Compound; Space group; Method; B0 [GPa]
Sc4As2O; #139; DFT (r2SCAN); 107
barium pernitride; #15; r2SCAN+rVV10; 60
Ga2RuLa; #62; r2SCAN+rVV10; 108
GaSm3O6; #36; r2SCAN+rVV10; 149
SnCo7Sr16Te8O48; #2; r2SCAN+U; 136
Sc3Ni2Al4; Cmcm; DFT (r2SCAN); 114
cubic VSrO3; -; DFT (r2SCAN); 198
SnGaInO5; #62; DFT (r2SCAN); 156
VCuRb2S4; #70; DFT (r2SCAN); 22
SnTeS; #14; r2SCAN+rVV10; 14
ordered Mg0.6Hg0.4Se; #5; r2SCAN+rVV10; 51
Zn2GaO2N; Cmc21; r2SCAN+rVV10; 164
NbHTe2; #160; r2SCAN+rVV10; 43
SnRuSc; #189; DFT (r2SCAN); 135
Hg8PdAs15; #1; r2SCAN+rVV10; 26
Nb2Ti3Co3Li4O16; #8; DFT (r2SCAN); 130
Ta7AgBa8O16N8; #99; DFT (r2SCAN); 141
CuSc3; #62; DFT (r2SCAN); 64
AlHo3C3; #62; r2SCAN+D4; 126
Ti2AsTe2; R-3m; r2SCAN+D4; 40
HfGdB4; #191; DFT (r2SCAN); 202
TaMo3Ga2C2; P3m1; DFT (r2SCAN); 202
rubidium uranate; #139; r2SCAN+rVV10; 65
NiZr2S4; C2/m; DFT (r2SCAN); 82